CdAg2SiTe4 in I-42m, tetragonal by AMSET without the carriers' screening of phonons (r2SCAN's bands fitted to HSE06's, with spin-orbit coupling) => share of polar phonons in the pure crystal's scattering of electrons at 300 K 96 %, ratio of the best axis's peak power factor with electrons at 300 K by AMSET to the worst axis's at that doping 1.1, peak power factor with electrons at 300 K by AMSET along the best axis 4.9 μW/(cm K²), conductivity with 10¹⁹ electrons per cm³ at 300 K by AMSET 550 S/cm, mobility with 10¹⁹ electrons per cm³ at 300 K by AMSET 343 cm²/(V s)
In4Sb2S9 in P-3c1, trigonal by AMSET without the carriers' screening of phonons (r2SCAN's bands fitted to HSE06's, with spin-orbit coupling) => share of polar phonons in the pure crystal's scattering of electrons at 300 K 97 %, ratio of the best axis's peak power factor with electrons at 300 K by AMSET to the worst axis's at that doping 1.5, peak power factor with electrons at 300 K by AMSET along the best axis 14.5 μW/(cm K²), conductivity with 10¹⁹ electrons per cm³ at 300 K by AMSET 59 S/cm, mobility with 10¹⁹ electrons per cm³ at 300 K by AMSET 37 cm²/(V s)